Q: What does r²SCAN give for ordered K₀.₅Na₀.₅ZnP [Pmma]?
A: The static permittivity is 13.0.